{"formula": "gas-phase EI fragmentation AlCl3 + e⁻ → [AlCl2]⁺ + Cl + 2e⁻", "xc": "ωB97M-V//ωB97X-D3(BJ)", "remark": "not checked against measurements", "thermochemical threshold energy at 0 K [eV]": 12.74}
{"formula": "scission of surface-bound CH2CHCH into surface-bound C2H2 and CH2 on Cu(111)", "xc": "RPBE//rev-vdW-DF2", "activation barrier from the adsorbed reactant [eV]": 1.56}